Within GGA-PBEsol, tetragonal Sc2PdAu [P4/mmm] is found to have a room-temperature resistivity of 24 μΩ cm.